Relaxed structures from a DFT study of S on C's site next to interstitial N in SiC (P63mc)

They can include metastable forms and reference structures, such as a clean host or a free molecule. Learned potentials proposed many of the starting structures, and made any amorphous part.

A periodic cell (C79NSSi80, charge -1), relaxed in HSE06:
161
Lattice="-6.1558 10.6622 0 7.6948 -2.6655 -10.0772 -12.3116 -5.3311 0" pbc="T T T"
Si 0.004 -5.344 -10.071
Si -7.698 2.656 -10.076
Si 1.534 2.66 -10.067
Si -0.01 5.316 -10.065
Si 3.056 5.326 -10.073
Si -3.077 0.162 -10.016
Si -3.073 5.639 -9.994
Si -4.676 2.462 -9.913
Si -1.489 2.468 -9.909
N -3.083 1.893 -9.454
C -6.159 -5.333 -8.198
C -3.077 -5.327 -8.197
C -7.692 -2.67 -8.193
C -4.627 -2.675 -8.196
C -1.525 -2.67 -8.192
C 1.541 -2.662 -8.186
C 4.613 -2.661 -8.192
C -9.243 -0.003 -8.184
C -6.176 -0.005 -8.194
C 0.012 -0.002 -8.177
C 3.08 0 -8.189
C -10.785 2.672 -8.196
C -7.738 2.658 -8.188
C 1.575 2.66 -8.175
C -3.077 5.333 -8.167
C -6.162 5.35 -8.19
C 0.009 5.354 -8.182
C -3.073 -0.11 -8.101
C -4.784 2.708 -8.033
C -1.376 2.708 -8.028
Si -3.079 1.785 -7.68
Si -4.615 -6.216 -7.578
Si -6.156 -3.554 -7.579
Si -3.073 -3.542 -7.581
Si -0.007 -3.55 -7.561
Si -7.699 -0.893 -7.558
Si -4.62 -0.893 -7.563
Si 4.612 -0.886 -7.57
Si -9.258 1.775 -7.561
Si 3.096 1.776 -7.553
Si -7.693 4.437 -7.576
Si 0.001 7.119 -7.56
Si -1.538 -0.905 -7.537
Si 1.539 -0.886 -7.55
Si -6.225 1.767 -7.505
Si 0.066 1.77 -7.488
Si -4.66 4.448 -7.528
Si 1.538 4.437 -7.55
Si -1.498 4.45 -7.522
Si -3.083 7.123 -7.536
C -7.707 -6.226 -5.685
C -9.227 -3.557 -5.655
C -6.158 -3.55 -5.685
C -3.075 -3.544 -5.687
C -10.778 -0.891 -5.653
C -7.704 -0.893 -5.658
C -4.633 -0.858 -5.682
C 1.544 -0.892 -5.653
C -12.315 1.783 -5.667
C -9.244 1.776 -5.667
C -3.074 1.789 -5.678
C -10.772 4.444 -5.687
C -7.681 4.435 -5.686
C -6.16 7.109 -5.661
C -3.088 7.109 -5.66
C -1.525 -0.89 -5.639
C -6.18 1.76 -5.632
C 0.028 1.76 -5.609
C -4.618 4.458 -5.641
C -1.54 4.462 -5.636
Si -6.175 -5.339 -5.097
Si -4.618 -2.618 -5.12
Si -3.077 0.029 -5.069
Si -4.608 2.656 -5.058
Si -1.545 2.661 -5.051
Si -9.212 5.326 -5.101
Si -1.549 7.992 -5.052
Si -9.233 -5.332 -5.035
Si -10.763 -2.667 -5.017
Si -7.693 -2.667 -5.037
Si -1.539 -2.661 -5.036
Si -12.313 0.008 -5.025
Si -9.241 0.001 -5.033
Si -6.167 -0.001 -5.032
Si 0.008 -0.008 -5.014
Si -10.777 2.668 -5.042
Si -7.697 2.658 -5.045
Si -6.157 5.334 -5.033
Si -3.082 5.334 -5.025
Si -4.624 7.996 -5.034
C -4.616 -2.601 -3.255
C -3.076 0.016 -3.162
C -13.873 2.658 -3.184
C -10.775 2.673 -3.16
C -7.685 2.666 -3.179
C -4.617 2.671 -3.157
C -1.532 2.676 -3.151
C -12.33 5.321 -3.215
C -9.217 5.323 -3.217
C -9.229 -5.332 -3.145
C -10.762 -2.66 -3.135
C -7.688 -2.667 -3.141
C -12.308 0.011 -3.142
C -9.234 0.007 -3.145
C -6.156 0.008 -3.147
C 0.005 -0.004 -3.13
C -6.169 5.333 -3.143
C -3.087 5.334 -3.142
C -7.703 7.992 -3.14
C -4.629 7.993 -3.148
Si -10.773 6.258 -2.894
Si -10.768 -4.441 -2.51
Si -7.688 -4.448 -2.501
Si -12.307 -1.767 -2.516
Si -9.228 -1.768 -2.507
Si -6.156 -1.758 -2.537
Si -3.075 -1.751 -2.546
Si -13.858 0.887 -2.519
Si -10.772 0.904 -2.488
Si -7.695 0.898 -2.521
Si -4.614 0.9 -2.527
Si -1.535 0.902 -2.526
Si -15.399 3.548 -2.52
Si -12.338 3.534 -2.542
Si -9.215 3.54 -2.541
Si -6.154 3.552 -2.522
Si -3.078 3.553 -2.523
Si -7.707 6.215 -2.498
Si -4.627 6.217 -2.512
Si -6.163 8.882 -2.508
S -10.77 6.424 -0.819
C -12.452 3.453 -0.708
C -9.102 3.465 -0.708
C -10.772 -4.442 -0.621
C -12.3 -1.764 -0.624
C -9.222 -1.774 -0.619
C -6.175 -1.722 -0.63
C -13.876 0.854 -0.628
C -10.77 0.923 -0.612
C -7.687 0.881 -0.628
C -4.613 0.899 -0.626
C -1.522 0.915 -0.63
C -15.429 3.545 -0.628
C -3.073 3.547 -0.627
C -6.129 3.552 -0.624
C -13.829 6.194 -0.603
C -7.723 6.197 -0.598
C -4.627 6.216 -0.62
C -6.175 8.88 -0.618
C -9.206 8.955 -0.632
Si -10.766 -2.659 -0.007
Si -13.835 -2.646 -0.009
Si -12.295 0.025 -0.008
Si -9.248 0.023 -0.003
Si -6.171 0.038 0
Si 0 0.001 -0.005
Si -3.052 0.056 -0.004
Si -13.909 2.62 -0.017
Si -7.652 2.637 -0.008
Si -4.606 2.673 -0.002
Si -3.088 5.317 -0.004

A periodic cell (C79NSSi80, net moment 1 μB), relaxed in HSE06:
161
Lattice="-6.1558 10.6622 0 7.6948 -2.6655 -10.0772 -12.3116 -5.3311 0" pbc="T T T"
Si -0.058 -5.293 -10.062
Si -7.678 -2.667 -10.076
Si 1.496 -2.574 -10.056
Si 4.617 -2.628 -10.069
Si -6.182 -0.002 -10.061
Si 3.091 0.009 -10.074
Si -7.805 2.646 -10.057
Si -0.001 5.313 -10.076
Si -5.106 2.453 -9.858
Si -3.136 5.724 -9.907
C -1.565 2.688 -8.253
C -6.155 -5.324 -8.192
C -3.079 -5.332 -8.198
C -7.697 -2.671 -8.187
C -4.615 -2.663 -8.194
C -1.539 -2.655 -8.196
C 1.53 -2.631 -8.166
C 4.611 -2.648 -8.178
C -9.242 -0.006 -8.185
C -6.17 -0.023 -8.171
C -3.081 0.009 -8.196
C -0.001 0.011 -8.188
C 3.078 0.007 -8.183
C -10.791 2.66 -8.192
C -7.737 2.654 -8.175
C 1.544 2.665 -8.188
C -6.159 5.344 -8.188
C -0.006 5.332 -8.191
C -4.664 2.659 -8.084
C -3.088 5.405 -8.102
Si -4.62 -6.224 -7.572
Si -3.076 -3.55 -7.576
Si -6.153 -3.549 -7.56
Si -0.004 -3.539 -7.553
Si -4.622 -0.89 -7.561
Si -1.542 -0.881 -7.561
Si 4.62 -0.874 -7.553
Si -3.091 1.783 -7.57
Si -0.005 1.788 -7.571
Si -7.692 4.427 -7.581
Si 1.536 4.44 -7.555
Si -1.546 4.458 -7.568
Si -0.01 7.112 -7.554
Si -7.702 -0.902 -7.547
Si 1.535 -0.865 -7.539
Si -6.205 1.75 -7.53
Si -9.257 1.772 -7.548
Si 3.082 1.778 -7.548
Si -4.63 4.456 -7.533
Si -3.085 7.172 -7.494
C -7.693 -6.216 -5.662
C -9.229 -3.553 -5.653
C -6.149 -3.555 -5.666
C -3.065 -3.561 -5.687
C -10.774 -0.89 -5.661
C -7.696 -0.897 -5.652
C -4.609 -0.889 -5.668
C -1.537 -0.89 -5.666
C 1.539 -0.877 -5.651
C -12.315 1.778 -5.659
C -9.237 1.768 -5.656
C -3.068 1.776 -5.671
C -0.005 1.784 -5.675
C -10.762 4.435 -5.684
C -7.649 4.414 -5.712
C -4.606 4.444 -5.653
C -1.538 4.442 -5.672
C -6.151 7.109 -5.659
C -6.162 1.753 -5.642
C -3.077 7.132 -5.623
Si -6.149 -5.337 -5.058
Si -4.603 -2.664 -5.062
Si -9.177 5.298 -5.134
Si -9.231 -5.328 -5.028
Si -7.687 -2.671 -5.027
Si -1.537 -2.668 -5.044
Si -9.233 -0.006 -5.033
Si -6.153 -0.014 -5.03
Si -3.074 -0.001 -5.041
Si -0.004 0.005 -5.041
Si -13.844 2.676 -5.02
Si -10.77 2.664 -5.042
Si -7.686 2.65 -5.046
Si -4.616 2.657 -5.046
Si -1.54 2.668 -5.041
Si 1.539 2.666 -5.04
Si -6.141 5.325 -5.047
Si -3.071 5.337 -5.035
Si 0.001 5.331 -5.039
Si -4.623 8.008 -5.023
C -9.109 5.262 -3.301
C -10.772 -2.669 -3.151
C -4.59 -2.689 -3.169
C -12.306 0.001 -3.151
C -0.004 -0.001 -3.153
C -7.666 2.643 -3.162
C -10.761 2.665 -3.15
C -4.602 2.657 -3.155
C -1.534 2.665 -3.153
C -12.281 5.322 -3.168
C -6.119 5.319 -3.162
C -3.06 5.331 -3.151
C -9.228 -5.333 -3.145
C -7.682 -2.672 -3.129
C -9.228 -0.005 -3.146
C -6.141 -0.02 -3.145
C -3.075 -0.008 -3.148
C -13.84 2.673 -3.136
C -7.689 7.99 -3.148
C -4.618 7.997 -3.143
Si -10.628 6.136 -2.755
Si -9.196 3.528 -2.551
Si -7.649 6.201 -2.552
Si -10.778 -4.446 -2.516
Si -7.686 -4.448 -2.499
Si -12.309 -1.775 -2.52
Si -9.232 -1.78 -2.517
Si -6.139 -1.79 -2.499
Si -3.077 -1.789 -2.523
Si -13.841 0.892 -2.512
Si -10.767 0.889 -2.519
Si -7.68 0.876 -2.522
Si -4.613 0.884 -2.519
Si -1.541 0.889 -2.521
Si -6.137 3.544 -2.526
Si -15.391 3.554 -2.514
Si -12.296 3.561 -2.516
Si -3.07 3.554 -2.521
Si -4.596 6.216 -2.521
Si -6.156 8.884 -2.517
N -10.193 5.873 -1.11
C -10.846 -4.441 -0.626
C -12.32 -1.766 -0.628
C -9.269 -1.756 -0.626
C -6.239 -1.629 -0.595
C -13.851 0.887 -0.621
C -10.782 0.905 -0.627
C -7.715 0.911 -0.629
C -4.623 0.903 -0.619
C -1.557 0.902 -0.626
C -15.422 3.544 -0.627
C -12.323 3.538 -0.625
C -9.175 3.485 -0.643
C -6.137 3.547 -0.627
C -3.073 3.558 -0.626
C -14.045 6.243 -0.609
C -7.589 6.205 -0.643
C -4.582 6.215 -0.627
S -11.515 6.598 -0.603
C -9.238 8.903 -0.614
C -6.174 8.882 -0.624
Si -13.851 -2.654 -0.003
Si -10.796 -2.665 -0.006
Si -12.313 0.011 -0.003
Si -9.248 0.019 -0.005
Si -0.038 -0.003 -0.001
Si -7.668 2.646 -0.001
Si -10.763 2.682 -0.005
Si -9.028 5.216 -0.047
Si -6.09 5.321 -0.001
Si -4.63 7.987 0

A periodic cell (C79NSSi80, charge +1), relaxed in HSE06:
161
Lattice="-6.1558 10.6622 0 7.6948 -2.6655 -10.0772 -12.3116 -5.3311 0" pbc="T T T"
Si 0.016 -5.32 -10.07
Si -4.629 -2.629 -10.075
Si -1.517 -2.611 -10.072
Si -6.142 -0.023 -10.072
Si -3.082 -0.007 -10.073
Si 0.002 0.005 -10.073
Si 6.148 -0.001 -10.071
Si -1.559 2.622 -10.073
Si 4.627 2.638 -10.068
Si -4.578 2.659 -10.073
Si -3.075 5.326 -10.076
Si -3.064 -5.03 -9.979
Si -9.209 -0.103 -9.998
Si -7.471 2.535 -9.988
Si -0.066 5.197 -10.003
C -10.782 2.63 -8.314
C -6.153 -5.331 -8.196
C -3.074 -5.305 -8.163
C -7.682 -2.672 -8.18
C -4.616 -2.661 -8.186
C -1.538 -2.657 -8.184
C 1.536 -2.665 -8.19
C 4.612 -2.668 -8.202
C -6.151 -0.003 -8.182
C -3.079 -0.003 -8.183
C -0.001 0.007 -8.182
C 3.077 -0.002 -8.189
C -7.679 2.66 -8.168
C -4.614 2.662 -8.184
C -1.553 2.659 -8.187
C 1.542 2.667 -8.192
C -6.154 5.333 -8.19
C -3.086 5.329 -8.189
C -9.202 -0.027 -8.145
C -0.035 5.3 -8.146
Si -4.629 -6.261 -7.612
Si -6.149 -3.56 -7.551
Si 0.002 -3.55 -7.554
Si 1.536 -0.89 -7.558
Si 4.618 -0.894 -7.573
Si -9.26 1.769 -7.594
Si -0.004 1.791 -7.567
Si 3.082 1.777 -7.566
Si -4.615 4.442 -7.553
Si 1.536 4.445 -7.561
Si -7.682 4.453 -7.553
Si -3.08 7.108 -7.561
Si 0.002 7.103 -7.591
Si -3.079 -3.524 -7.522
Si -7.676 -0.903 -7.528
Si -4.613 -0.888 -7.546
Si -1.537 -0.884 -7.549
Si -6.134 1.763 -7.526
Si -3.076 1.771 -7.547
Si -1.562 4.433 -7.537
C -7.691 -6.217 -5.683
C -6.15 -3.552 -5.658
C -9.234 -3.542 -5.669
C -4.614 -0.888 -5.657
C -1.538 -0.895 -5.652
C 1.53 -0.889 -5.656
C -10.77 -0.847 -5.681
C -12.316 1.792 -5.685
C -9.236 1.793 -5.689
C -3.075 1.778 -5.655
C 0 1.82 -5.68
C -10.774 4.434 -5.702
C -7.695 4.445 -5.669
C -4.619 4.442 -5.66
C -1.551 4.459 -5.66
C -6.158 7.1 -5.663
C -3.083 7.115 -5.669
C -3.078 -3.55 -5.648
C -7.684 -0.888 -5.644
C -6.152 1.776 -5.648
Si -6.15 -5.335 -5.059
Si -10.765 -2.605 -5.095
Si -9.225 0.025 -5.053
Si -0.012 0.038 -5.078
Si 3.086 -0.003 -5.083
Si -10.778 2.669 -5.057
Si -9.245 5.321 -5.055
Si -0.007 5.355 -5.057
Si -1.544 8.003 -5.052
Si -7.688 -2.663 -5.036
Si -4.614 -2.662 -5.026
Si -1.53 -2.679 -5.025
Si -6.148 -0.001 -5.026
Si -3.075 -0.001 -5.035
Si -7.699 2.669 -5.046
Si -4.612 2.667 -5.029
Si -1.548 2.697 -5.043
Si -6.156 5.326 -5.034
Si -3.084 5.341 -5.039
Si -4.627 7.987 -5.037
C -9.236 -5.323 -3.186
C -10.721 -2.5 -3.205
C -12.315 0.043 -3.163
C -3.063 -0.001 -3.154
C -9.213 0.055 -3.16
C -0.023 0.391 -3.243
C -13.871 2.689 -3.155
C -10.786 2.671 -3.164
C -7.696 2.674 -3.157
C -1.576 2.779 -3.163
C -12.314 5.333 -3.164
C -9.263 5.295 -3.167
C -3.076 5.339 -3.155
C -4.604 7.917 -3.152
C -7.687 -2.655 -3.141
C -4.603 -2.661 -3.141
C -6.148 0.003 -3.143
C -4.614 2.665 -3.143
C -6.159 5.31 -3.143
C -7.717 7.904 -3.147
Si -10.708 -4.264 -2.84
Si -1.612 1.035 -2.558
Si -7.684 -4.438 -2.537
Si -6.139 -1.773 -2.515
Si -3.045 -1.785 -2.504
Si -12.32 -1.718 -2.543
Si -9.192 -1.696 -2.537
Si -13.86 0.91 -2.529
Si -10.772 0.91 -2.529
Si -7.679 0.913 -2.522
Si -4.611 0.885 -2.518
Si -9.249 3.537 -2.525
Si -6.157 3.542 -2.518
Si -15.43 3.552 -2.523
Si -12.321 3.558 -2.529
Si -3.096 3.593 -2.516
Si -7.734 6.143 -2.52
Si -10.773 6.217 -2.526
Si -4.597 6.167 -2.515
Si -6.161 8.488 -2.337
N 0.033 -0.543 -2.172
S -10.733 -4.369 -0.652
C -1.608 0.929 -0.666
C -6.151 -1.778 -0.623
C -12.324 -1.739 -0.633
C -9.199 -1.72 -0.631
C -13.858 0.889 -0.63
C -10.775 0.891 -0.628
C -7.683 0.905 -0.626
C -4.63 0.881 -0.627
C -15.402 3.521 -0.616
C -9.248 3.526 -0.627
C -6.154 3.539 -0.624
C -3.075 3.547 -0.623
C -12.315 3.551 -0.626
C -7.731 6.132 -0.624
C -13.815 6.218 -0.631
C -10.763 6.213 -0.629
C -4.593 6.162 -0.619
C -9.218 8.867 -0.611
C -6.185 8.549 -0.462
Si -0.216 -0.26 -0.31
Si -6.158 0.002 0.001
Si -3.102 -0.002 -0.008
Si -4.617 2.657 -0.001
Si -6.156 5.306 -0.002

A periodic cell (C79NSSi80, charge +1), relaxed in HSE06:
161
Lattice="-6.1558 10.6622 0 7.6948 -2.6655 -10.0772 -12.3116 -5.3311 0" pbc="T T T"
Si -0.065 -5.289 -10.057
Si -7.68 -2.669 -10.075
Si 1.49 -2.572 -10.056
Si 4.616 -2.627 -10.068
Si -6.19 -0.028 -10.071
Si 3.089 0.008 -10.073
Si -7.824 2.658 -10.066
Si 0.001 5.31 -10.076
Si 3.064 5.323 -10.074
Si -5.005 2.517 -9.894
Si -3.138 5.733 -9.892
C -1.575 2.692 -8.259
C -6.159 -5.326 -8.192
C -3.083 -5.333 -8.197
C -7.696 -2.667 -8.186
C -4.62 -2.662 -8.194
C -1.543 -2.654 -8.196
C 4.606 -2.653 -8.178
C 1.528 -2.633 -8.165
C -9.244 -0.005 -8.184
C -6.172 -0.006 -8.182
C -3.083 0.007 -8.196
C -0.004 0.012 -8.189
C 3.076 0.008 -8.182
C -7.729 2.648 -8.183
C -10.792 2.661 -8.191
C 1.542 2.666 -8.188
C -6.167 5.347 -8.187
C -0.007 5.332 -8.191
C -4.685 2.65 -8.099
C -3.096 5.4 -8.095
Si -4.626 -6.224 -7.571
Si -6.156 -3.551 -7.559
Si -3.079 -3.549 -7.574
Si -4.622 -0.888 -7.563
Si -1.542 -0.881 -7.559
Si 4.615 -0.875 -7.553
Si -3.093 1.774 -7.57
Si -0.006 1.788 -7.57
Si -7.696 4.43 -7.582
Si 1.534 4.44 -7.554
Si -1.543 4.46 -7.565
Si -0.012 7.111 -7.551
Si -0.01 -3.535 -7.548
Si -7.708 -0.899 -7.548
Si 1.534 -0.863 -7.537
Si -6.214 1.748 -7.494
Si -9.262 1.769 -7.547
Si 3.08 1.779 -7.546
Si -4.645 4.461 -7.53
Si -3.09 7.173 -7.483
C -7.697 -6.216 -5.661
C -9.231 -3.552 -5.652
C -6.152 -3.555 -5.666
C -3.067 -3.561 -5.688
C -10.775 -0.888 -5.662
C -7.697 -0.897 -5.652
C -4.614 -0.887 -5.672
C -1.541 -0.889 -5.666
C -12.318 1.778 -5.657
C -9.24 1.772 -5.655
C -3.074 1.779 -5.675
C -0.009 1.785 -5.676
C -10.765 4.436 -5.684
C -7.649 4.412 -5.717
C -4.608 4.442 -5.655
C -1.539 4.443 -5.672
C -6.154 7.11 -5.656
C 1.536 -0.877 -5.649
C -6.164 1.755 -5.631
C -3.08 7.132 -5.617
Si -6.153 -5.337 -5.062
Si -4.606 -2.663 -5.068
Si -9.175 5.296 -5.144
Si -9.234 -5.327 -5.029
Si -7.69 -2.672 -5.025
Si -1.54 -2.667 -5.043
Si -9.236 -0.005 -5.033
Si -6.155 -0.018 -5.025
Si -3.077 0 -5.043
Si -0.007 0.006 -5.041
Si -13.845 2.677 -5.019
Si -10.775 2.666 -5.039
Si -7.692 2.654 -5.04
Si -4.615 2.659 -5.038
Si -1.542 2.67 -5.041
Si 1.536 2.667 -5.041
Si -6.143 5.325 -5.047
Si -3.071 5.336 -5.034
Si 0 5.331 -5.04
Si -4.625 8.01 -5.018
C -9.098 5.254 -3.315
C -10.774 -2.668 -3.151
C -4.591 -2.689 -3.175
C -12.307 0.001 -3.152
C -0.006 -0.001 -3.153
C -7.666 2.642 -3.16
C -4.603 2.656 -3.153
C -1.537 2.664 -3.154
C -12.28 5.323 -3.168
C -6.116 5.318 -3.164
C -3.061 5.33 -3.151
C -9.229 -5.331 -3.143
C -7.684 -2.673 -3.122
C -9.23 -0.004 -3.146
C -6.143 -0.021 -3.143
C -3.078 -0.008 -3.149
C -13.842 2.674 -3.133
C -10.766 2.666 -3.143
C -7.691 7.99 -3.146
C -4.619 7.999 -3.137
Si -10.614 6.132 -2.792
Si -9.194 3.526 -2.553
Si -7.645 6.2 -2.556
Si -7.688 -4.451 -2.504
Si -10.783 -4.444 -2.522
Si -12.312 -1.776 -2.523
Si -9.237 -1.779 -2.518
Si -6.14 -1.789 -2.503
Si -3.079 -1.789 -2.526
Si -13.841 0.89 -2.52
Si -10.769 0.888 -2.52
Si -7.683 0.875 -2.523
Si -4.614 0.883 -2.518
Si -1.543 0.888 -2.524
Si -6.137 3.544 -2.525
Si -15.392 3.556 -2.514
Si -12.301 3.564 -2.519
Si -3.071 3.553 -2.521
Si -4.595 6.217 -2.522
Si -6.158 8.885 -2.516
N -10.159 5.886 -1.144
C -10.849 -4.437 -0.628
C -12.324 -1.766 -0.629
C -9.273 -1.757 -0.626
C -6.242 -1.636 -0.592
C -13.847 0.884 -0.626
C -10.785 0.907 -0.627
C -7.717 0.911 -0.63
C -4.626 0.899 -0.617
C -1.559 0.899 -0.628
C -9.177 3.487 -0.645
C -6.137 3.548 -0.627
C -15.411 3.553 -0.619
C -12.333 3.56 -0.61
C -3.075 3.557 -0.626
C -14.031 6.226 -0.592
C -7.58 6.204 -0.645
C -4.578 6.219 -0.627
S -11.466 6.618 -0.643
C -9.245 8.897 -0.612
C -6.173 8.883 -0.623
Si -9.018 5.218 -0.054
Si -10.802 -2.661 -0.005
Si -12.312 0.006 -0.003
Si -9.25 0.021 -0.005
Si -0.043 -0.004 0
Si -7.668 2.646 -0.001
Si -10.759 2.68 -0.001
Si -1.543 2.675 -0.002
Si -6.085 5.322 -0.001

A periodic cell (C79NSSi80, net moment 1 μB), relaxed in HSE06:
161
Lattice="-6.1558 10.6622 0 7.6948 -2.6655 -10.0772 -12.3116 -5.3311 0" pbc="T T T"
Si -7.677 -2.694 -10.07
Si -4.602 -2.651 -10.065
Si -1.545 -2.634 -10.061
Si -6.143 -0.026 -10.074
Si -0.001 -0.002 -10.075
Si -1.558 2.621 -10.076
Si -4.585 2.656 -10.075
Si -9.206 -0.102 -10.002
Si -7.493 2.546 -9.999
Si -0.062 5.201 -10.006
Si -3.066 -4.855 -9.913
C -10.785 2.624 -8.314
C -6.151 -5.334 -8.199
C -7.685 -2.676 -8.183
C -4.63 -2.655 -8.176
C -1.522 -2.651 -8.173
C 1.538 -2.668 -8.191
C 4.613 -2.67 -8.204
C -6.15 -0.004 -8.184
C -3.079 -0.007 -8.185
C 0 0.008 -8.184
C 3.076 -0.005 -8.19
C -7.677 2.654 -8.172
C -4.614 2.661 -8.186
C -1.554 2.657 -8.189
C 1.542 2.666 -8.195
C -6.157 5.33 -8.191
C -3.086 5.327 -8.19
C -3.075 -5.332 -8.134
C -9.202 -0.029 -8.147
C -0.036 5.296 -8.148
Si -4.622 -6.268 -7.611
Si -6.148 -3.56 -7.553
Si -3.078 -3.531 -7.565
Si 0.001 -3.549 -7.555
Si 1.534 -0.893 -7.56
Si 4.621 -0.895 -7.575
Si -9.258 1.771 -7.598
Si -3.079 1.767 -7.552
Si -0.003 1.79 -7.57
Si 3.081 1.775 -7.569
Si -7.69 4.444 -7.552
Si -4.619 4.44 -7.556
Si 1.537 4.444 -7.562
Si -3.079 7.107 -7.565
Si 0.004 7.102 -7.595
Si -7.674 -0.906 -7.533
Si -4.617 -0.893 -7.547
Si -1.533 -0.887 -7.548
Si -6.137 1.762 -7.535
Si -1.563 4.431 -7.54
C -7.694 -6.218 -5.682
C -6.15 -3.557 -5.66
C -9.234 -3.544 -5.672
C -3.078 -3.548 -5.66
C -10.77 -0.85 -5.683
C -4.614 -0.887 -5.656
C -1.537 -0.893 -5.65
C 1.529 -0.891 -5.657
C -12.317 1.79 -5.688
C -9.236 1.792 -5.692
C -6.153 1.774 -5.652
C -3.077 1.776 -5.66
C 0 1.82 -5.684
C -10.779 4.432 -5.699
C -7.691 4.441 -5.665
C -4.618 4.44 -5.661
C -1.552 4.457 -5.663
C -6.157 7.097 -5.662
C -3.083 7.113 -5.671
C -7.684 -0.89 -5.648
Si -6.151 -5.337 -5.059
Si -10.765 -2.608 -5.09
Si -9.225 0.024 -5.054
Si -0.011 0.04 -5.076
Si 3.083 -0.003 -5.079
Si -10.778 2.669 -5.061
Si -9.245 5.325 -5.064
Si -0.007 5.354 -5.057
Si -1.544 8.001 -5.052
Si -7.686 -2.667 -5.041
Si -4.609 -2.666 -5.034
Si -1.535 -2.682 -5.032
Si -6.149 -0.003 -5.027
Si -3.075 -0.002 -5.036
Si -7.699 2.668 -5.046
Si -4.614 2.665 -5.032
Si -1.551 2.694 -5.048
Si -6.156 5.323 -5.033
Si -3.083 5.339 -5.04
Si -4.628 7.984 -5.038
C -9.24 -5.322 -3.182
C -7.684 -2.658 -3.152
C -10.721 -2.503 -3.206
C -12.315 0.04 -3.168
C -3.064 -0.002 -3.154
C -9.213 0.053 -3.165
C -0.02 0.397 -3.245
C -13.871 2.687 -3.156
C -10.786 2.671 -3.17
C -7.697 2.671 -3.157
C -1.581 2.775 -3.174
C -12.316 5.332 -3.163
C -9.262 5.295 -3.17
C -3.075 5.338 -3.156
C -4.603 7.914 -3.154
C -4.602 -2.663 -3.144
C -6.15 0.002 -3.143
C -4.616 2.663 -3.146
C -6.157 5.308 -3.142
C -7.715 7.905 -3.149
Si -10.711 -4.264 -2.801
Si -1.611 1.035 -2.559
Si -7.686 -4.438 -2.536
Si -6.14 -1.776 -2.518
Si -3.045 -1.787 -2.507
Si -12.324 -1.723 -2.543
Si -9.188 -1.701 -2.537
Si -13.857 0.907 -2.522
Si -10.772 0.91 -2.531
Si -7.683 0.91 -2.515
Si -4.612 0.883 -2.518
Si -9.25 3.536 -2.527
Si -6.159 3.539 -2.517
Si -15.431 3.552 -2.521
Si -12.321 3.556 -2.529
Si -3.096 3.59 -2.518
Si -7.734 6.144 -2.522
Si -10.773 6.215 -2.528
Si -4.595 6.165 -2.514
Si -6.159 8.491 -2.338
N 0.044 -0.541 -2.175
C -12.355 -1.744 -0.656
C -9.17 -1.726 -0.652
C -1.605 0.923 -0.668
S -10.734 -4.31 -0.618
C -6.148 -1.781 -0.625
C -13.85 0.887 -0.626
C -10.775 0.904 -0.642
C -7.691 0.902 -0.622
C -4.63 0.879 -0.627
C -15.402 3.52 -0.618
C -9.247 3.528 -0.629
C -6.156 3.537 -0.625
C -3.079 3.544 -0.625
C -12.315 3.551 -0.628
C -7.729 6.134 -0.625
C -13.816 6.215 -0.632
C -10.765 6.211 -0.631
C -4.591 6.16 -0.62
C -9.217 8.864 -0.613
C -6.181 8.554 -0.463
Si -0.189 -0.247 -0.314
Si -7.682 -2.657 0
Si -6.165 0 -0.002
Si -3.098 -0.004 -0.011
Si -10.778 2.656 -0.001
Si -4.618 2.656 -0.003
Si -1.544 2.662 -0.001
Si -6.155 5.305 -0.004
Si -10.77 7.991 -0.001
